{"compound": "Ga1 Ir3 Si4 Y2", "space_group": "P-4m2", "system": "Al_Ga, sublattice concentration 1/4", "method": "r2SCAN-L", "remark": "doubtful: it includes the strain energy of another functional's geometry", "substitution energy E_sub [eV]": -0.61}